{"compound": "CuPdP2O7", "space_group": "C2", "method": "r²SCAN", "E_form [eV atom⁻¹]": -1.70}
{"compound": "SiTeS", "space_group": "P2_1/c", "method": "r2SCAN+rVV10", "Pugh's ductility index (B/G)": 2.09, "longitudinal sound velocity [km s⁻¹]": 2.57, "shear sound velocity [km s⁻¹]": 1.39, "average speed of sound [km s⁻¹]": 1.55, "T_Debye [K]": 150, "theoretical minimum κ_L [W/m·K]": 0.31}